## BaPtSn3 (I4mm), r2SCAN structure
HSE06 + Boltzmann transport with a constant mean free path results
remark: the same calculation in r2SCAN missed its lab check
apparent charge-carrier density from the modulus of the mean Hall constant at 295 K: 2.64 ×10²² cm⁻³
ratio of Hall mobility to mean free path (in nm) at 295 K: 1.12 cm² V⁻¹ s⁻¹

## AlH(CH2CHCH2) adsorbed on IrAl(110) exposing both Al and Ir atoms
r2SCAN+rVV10//rev-vdW-DF2 results
remark: the same calculation in rev-vdW-DF2 missed its lab check
formation energy with Al(s), CH4(g) and H2(g) as reference states: 0.73 eV

## amorphous SiOₓ with x = 1.5 (modelled as Si44O66), reaction Si-O + H2O → Si-OH + H-O of one molecule with one Si-O bond, at one 1.63 Å bond picked as typical, with the attacked Si bonded to 4 O, and the leaving O to 2 Si at an angle of 156° to the bond
transition-state theory on r2SCAN+rVV10 results
remark: not checked against measurements; the glass is a bond-switching model; may be several orders of magnitude too high; no tunnelling or back reaction
intrinsic rate constant at 25 °C with the molecule in place at the bond (log10 of the value in s⁻¹): -17.0
reaction rate per bond at 25 °C in equilibrium with a gas reservoir at 1 bar (log10 of the value in s⁻¹): -17.4

## a-Si3N4 surface bearing 4.3 NH2 groups and 4.3 NH groups per nm², bis(ethylcyclopentadienyl)ruthenium adsorbed on a full inhibitor layer of benzoic acid (bound by PhCOOH + NH2* → C7H5O2* + NH3; 4.3 per nm²), surface cell area 1.16 nm²
HSE06-D3(BJ)//r2SCAN+rVV10 results
remark: not checked against measurements; one patch of a glass that a learned potential made; the slab has a lower form
adsorption energy of the intact molecule, negative when bound: -0.75 eV

## gaseous AlH3(thf), name: trihydrido(tetrahydrofuran)aluminium
binary-encounter-Bethe (BEB) theory on Hartree-Fock orbitals with an ωB97M-V threshold results
remark: not checked against measurements
70 eV total electron ionisation (EI) cross-section: 15.1 Å²
100 eV total electron ionisation (EI) cross-section: 14.6 Å²
200 eV total electron ionisation (EI) cross-section: 11.5 Å²
500 eV total electron ionisation (EI) cross-section: 6.72 Å²
1000 eV total electron ionisation (EI) cross-section: 4.07 Å²

## Pt2Al3 (P-3m1)
RPBE + Boltzmann transport results
remark: the same calculation in r2SCAN missed its lab check
EMFP at 295 K, ∥ a (ρλ product / phonon-limited resistivity): 25.3 nm
c-axis electron mean free path at 295 K, ρλ/ρph: 26.9 nm
current-weighted electron mean free path along the a axis at 295 K: 26.8 nm
current-weighted electron mean free path along the c axis at 295 K: 28.6 nm

## aqueous cleavage of the Hf-O bond of Hf(OH)3-OTi(OH)3 (a cluster model of doped or mixed HfO2) by F⁻, 1 M etchant, 3 more waters treated explicitly, bond from the metal to the incoming group forms first
LC-ωPBE-D3(BJ)/SMD//B3LYP-D4 results
remark: this method missed its lab check; includes the metal's uptake of water; the metal may hold too few waters; forms with a further bridge, which can be much lower, were left out
ΔG(separated reactants → reactant complex) at 25 °C: -50.3 kJ mol⁻¹
ΔG‡(TS1) vs. separated reactants (Hf–F formation, 25 °C): -2.0 kJ mol⁻¹
G(first intermediate) − G(separated reactants) at 25 °C (intermediate with the bond intact and a new non-water group on the metal): -68.5 kJ mol⁻¹
ΔG of TS2 vs. separated reactants (H transfer, 25 °C): -20.1 kJ mol⁻¹
ΔG(separated reactants → Int2) at 25 °C, with the bond still intact and a new ligand other than water on the metal: -51.7 kJ mol⁻¹
relative Gibbs energy of TS3 (Hf-O scission, 25 °C, separated reactants = 0): -7.4 kJ mol⁻¹

## cobalt (Fm-3m), free-standing 2.2 nm thick (111) film, 11 monolayers
DFT (PBEsol) results
relaxed interlayer distance between layers 1 and 2 from the top: 1.935 Å
relaxed interlayer distance between layers 2 and 3 from the top: 2.035 Å
relaxed interlayer distance between layers 3 and 4 from the top: 1.983 Å

## (2×1) Si(100) with H on every dimer atom, one each, etch step H2O2(g) → H2O (near the surface, with no covalent bond to it) + O (on the site's own Si and its neighbour Si), with the surface's Si-Si parted (the first reaction of H2O2 near the Si-Si back bond of (*O)(*Si)(*SiH)SiH; O inserted in one of its back bonds), 1.18 nm² supercell
transition-state theory on HSE06-D3(BJ)//r2SCAN+rVV10 with a ωB97M-V cluster correction results
remark: r2SCAN+rVV10 missed its lab check on barriers; another bond may react more easily
log10 of the reaction rate per free site (s⁻¹) from the gas at 1 Torr and 25 °C: -12.0
log10 of the reaction rate per free site (s⁻¹) from the gas at 1 Torr and 250 °C: -5.9
log10 of the reaction rate per free site (s⁻¹) from the gas at 1 Torr and 600 °C: -2.4
log10 of the rate constant (s⁻¹) from the adsorbed state at 25 °C: -6.5
log10 of the rate constant (s⁻¹) from the adsorbed state at 250 °C: 1.6
log10 of the rate constant (s⁻¹) from the adsorbed state at 600 °C: 5.9

## gaseous MoO2F, name: fluorodioxomolybdenum
B2GP-PLYP-D3(BJ)//ωB97X-D3(BJ) results
remark: not checked against measurements
IP_vert: 9.48 eV
adiabatic ionisation energy: 9.30 eV
EA_vert: 1.89 eV
AEA: 2.15 eV
vertical electron detachment energy of the anion: 2.34 eV

## interstitial H in amorphous In-Ga-Zn oxide (In:Ga:Zn = 1:3:2), 168-atom sample no. 1
HSE06 hybrid DFT results
remark: a learned potential made the glass; not checked against measurements; the RPA puts such levels lower in energy
+1/-1 charge-state transition level measured downward from the CBM (each charge at its preferred site, non-hydride configurations excluded at -1): -0.58 eV
EC − ε(+1/-1) with each charge state at its lowest-energy site: -0.37 eV

## Ge(100)-(2×1) with 0.5 ML OH and 0.5 ML H (one of each on every dimer, OH all on one side of the row), band of the antisymmetric Hf-Cl stretch of Cl bonded to Hf (one mode per cell) at the reacting site after the step O-H* + HfCl4 → O-HfCl3* + HCl, 1.3 nm² surface cell
rev-vdW-DF2 results
remark: not checked against measurements; the product may have lower forms
surface-normal component of the infrared intensity per cell: 14 km/mol

## InGaZnO4 with an amorphous structure, O atom (bonded to 1 In, 2 Ga and 1 Zn; 2.65 Å from the defect) at an O vacancy holding one H (charge +1; as H on metal; the missing O was bonded to 3 In and 1 Zn; nearest metals Zn at 1.8 Å, In at 2.2 Å, In at 2.3 Å, In at 2.5 Å and Zn at 3.0 Å)
LAK on r2SCAN geometries results
remark: such values missed their lab check; a learned potential made the glass
¹⁷O C_Q: 1.34 MHz

## gaseous B(OH), name: hydroxoboron
binary-encounter-Bethe (BEB) theory on Hartree-Fock orbitals with an ωB97M-V threshold results
remark: not checked against measurements
peak total electron-impact ionisation cross-section: 3.63 Å²
electron energy at the ionization cross section maximum: 77 eV

## Ge_2Si≡Ge• defect near the interface of SiO2 on unstrained Si0.25Ge0.75(001), at a depth of 0.5 Å in the Si0.25Ge0.75 from interface 2
HSE06 hybrid DFT results
remark: one site in one model; this method failed its lab check on Si and SiC
energy of the 0/-1 transition level relative to the valence-band edge of Si0.25Ge0.75: 0.01 eV
E_CBM(Si0.25Ge0.75) − ε(0/-1): 0.82 eV
trap energy ET − EV for the 0/-1 transition, with respect to the a-SiO2 valence band: 4.40 eV
separation between the amorphous SiO2 conduction-band edge and the 0/-1 trap level, EC − Et: 3.08 eV

## Sn substituting for Si at the Σ11 (113)[1-10] symmetric tilt grain boundary in fluorite CoSi2, 1.07 solute atoms per nm²
DFT (PBEsol) results
remark: not checked against measurements
E_seg (best site, relative to the matching site in bulk CoSi2, negative if bound): -0.88 eV